Si2Cl6 adsorbed on amorphous SiO2 with 4.1 Si-CH3 per nm², coverage 0.69 per nm², intact
functional: rev-vdW-DF2//r2SCAN+rVV10
remark: not checked against measurements; one small patch, and a learned potential made the glass
binding energy to the surface (negative if bound): -0.48 eV

fcc Cu Σ3(111)[1-10] symmetrical tilt grain boundary with H solute, one solute atom per 0.66 nm²
functional: r²SCAN
remark: this method missed its lab check
segregation energy at the most stable site, relative to an interstitial site in bulk Cu (negative = favorable segregation): -0.01 eV

amorphous SiOCN with 11% H (modelled as Si40O40N18C10H14), one HF molecule, at one cell's bottleneck, centred 2.74 Å from the nearest atom of the undisturbed glass, closest contact H to O 2.33 Å
functional: r2SCAN+rVV10
remark: not checked against measurements; the glass is a bond-switching model; for the intact gas, which may also react with the glass
energy barrier for permeation from the gas phase to the highest saddle point on the most favourable path through the glass: -0.34 eV
E_a for diffusion (highest transition state on the easiest route through the glass vs. the most stable site): 0.32 eV
zero-point energy (ZPE) correction to the energy barrier for permeation: 0.04 eV

aluminum nitride (AlN), silicon atom occupying an aluminum lattice site (SiAl), charge 0, spin 1/2, about Cs symmetry, nucleus: Al with 4 N at 1.88 to 1.95 Å, 2.85 Å from the atom with the most spin, mean of 2 alike
functional: DD-PBE0 on HSE06 geometries
remark: this charge is never the stable one
²⁷Al nuclear quadrupole coupling constant (NQCC): -2.74 MHz
Voronoi spin population of the atom: 0.113 electrons

stack of Al2SiO5 on GaN(0001), interface 1, the Ga face, (0001), of GaN against Al2SiO5
functional: TASK
remark: one small model of the interface; the same calculation in HSE06 missed its lab check
valence band offset, E_VBM(GaN) − E_VBM(a-Al2SiO5): 0.62 eV
conduction band minimum of amorphous Al2SiO5 relative to the GaN conduction band minimum: 2.79 eV

vacancy on the hcp Ru(10-10) surface, ideal cut, lowest-energy termination
functional: RPBE
remark: not checked against measurements
E_form vs. bulk: 0.98 eV

MoI4(a) + Si(a) → MoI3(a) + SiI(a) on tetragonal MoSi2(112) (Si-terminated)
functional: harmonic transition-state theory on optB88-vdW//rev-vdW-DF2
remark: the same calculation in rev-vdW-DF2 missed its lab check on barriers; a lower path, on which other bonds change too, may exist
log10(k_f/s⁻¹) at 200 °C, per site at unit coverages: 2.7
log10(k_f/s⁻¹) at 300 °C, per site at unit coverages: 4.4
log10(k_f/s⁻¹) at 400 °C, per site at unit coverages: 5.6

P21/c monoclinic ZrO2 with cation-site Gd (6.25%) and anion-site F (3.12%), stress-free, one quasi-random Zr30Gd2O62F2 cell
functional: GGA-PBEsol
remark: not checked against measurements
ΔE vs. Pca2_1: -42.0 meV per formula unit

elementary step CNH* → CN* + H* at the Co/Si-terminated (100) surface of CoSi
functional: RPBE//rev-vdW-DF2
forward activation barrier from the adsorbed reactant: 1.22 eV

4H-SiC (space group P63mc), O on C's site next to a vacancy of Si, 4H polytype, charge -2, on the Si site with 4 C at 1.88 to 1.89 Å and the C site with 4 Si at 1.88 to 1.90 Å
functional: r²SCAN
remark: such values missed their lab check; the frozen core may make Si's shifts 10 to 20% too large
mean Si 2p BE shift vs. defect-free bulk in the initial-state approximation (2 atoms 2.3 Å from the defect centre, lower-valued of 2 groups at this distance): 0.38 eV
initial-state Si 2p core-level shift (CLS, binding-energy scale) from pristine bulk for one atom in the shell 2.3 Å from the defect center, higher in value of the shell's 2 site classes: 0.42 eV
mean Si 2p BE shift vs. defect-free bulk in the initial-state approximation (3 atoms 3.2 Å from the defect centre, lower-valued of 2 groups at this distance): -1.23 eV
initial-state Si 2p core-level binding energy shift relative to the pristine crystal, averaged over 2 atoms at 3.2 Å from the defect center (higher value of 2 inequivalent site types at that distance): -1.13 eV
mean Si 2p BE shift vs. defect-free bulk in the initial-state approximation (2 atoms 4.0 Å from the defect centre, lower-valued of 2 groups at this distance): -1.24 eV
initial-state Si 2p core-level shift (CLS, binding-energy scale) from pristine bulk for one atom in the shell 4.0 Å from the defect center, higher in value of the shell's 2 site classes: -1.19 eV

aqueous cleavage of the Si-N bond of SiF3-NHSiH3 (a cluster model of silicon nitride) by water (helped by NH4⁺), 3 further explicit waters, etchant at 1 mol/L, associative path
functional: ωB97M-V/SMD//B3LYP-D4
remark: this method missed its lab check
relative Gibbs energy of the pre-reactive complex (25 °C, separated reactants as zero): 27.3 kJ mol⁻¹
G_rel of the 1st TS (forming Si–O bond, 25 °C, zero at separated reactants): 31.5 kJ mol⁻¹
relative Gibbs energy of intermediate 1 (adduct, 25 °C, separated reactants = 0): 17.7 kJ mol⁻¹
G_rel of intermediate 2 (adduct, 25 °C, reference: reactants at infinite separation): 27.6 kJ mol⁻¹
Gibbs energy ΔG at 25 °C of the third intermediate (an adduct) referenced to infinitely separated reactants: -11.5 kJ mol⁻¹
relative free energy of the product complex (PC) at 25 °C, with the sum of the isolated reactants set to zero: -39.9 kJ mol⁻¹

rhodium metal (Rh) (space group Fm-3m), helium interstitial (He_i), under 1 bar of He, if no compound forms
functional: r2SCAN+rVV10 on rescaled r2SCAN geometries
remark: not checked against measurements
log10 of the helium solubility (atoms per host atom) at 100 °C: -75.6
log10 of the helium solubility (atoms per host atom) at 400 °C: -44.3
log10 of the helium solubility (atoms per host atom) at 800 °C: -29.7

gaseous Zn(EtCp)2, name: bis(ethylcyclopentadienyl)zinc
functional: ωB97X-D3(BJ)
zero-point energy: 7.652 eV

amorphous form of InGaZnO4, O atom (neighbours Ga at 1.85 Å (which has 4 O), In at 2.15 Å (6 O), In at 2.37 Å (4 O), In at 2.44 Å (4 O); 3.06 Å from the defect) at an O vacancy (charge 0; the missing O was bonded to 2 In and 1 Zn; nearest metals In at 1.7 Å, In at 2.0 Å, Zn at 2.6 Å, Ga at 3.4 Å and Ga at 3.7 Å), 1 eV broadening, energy scale calibrated to ZnO's measured peak
functional: r2SCAN with half a core hole
remark: not checked against measurements; a learned potential made the glass
O K-edge XAS peak cross-section (1st of 4 peaks): 0.86 Mb
σ_abs at O K-edge peak 2 of 4: 1.06 Mb
O K-edge absorption cross section at the 3rd of 4 peaks: 0.92 Mb
maximum cross-section of the 4th of 4 peaks in the O K-edge absorption spectrum: 0.41 Mb

MoCl5 adsorbed on bare Ge(100), with buckled dimers (p(2×2)), coverage 0.78 per nm², intact
functional: rev-vdW-DF2//r2SCAN+rVV10
remark: the same calculation in r2SCAN+rVV10 missed its lab check
binding energy to the surface (negative if bound): -2.22 eV

cleavage of the BFCl–H bond in gas-phase BHFCl
functional: PBE0-D3(BJ)//ωB97X-D3(BJ)
remark: not checked against measurements
bond dissociation energy D_0: 4.34 eV